PBEsol gives Si: the Si(001) surface with 2 Sn and 2 H added, structure a123ba an energy relative to the initial configuration of -0.65 eV.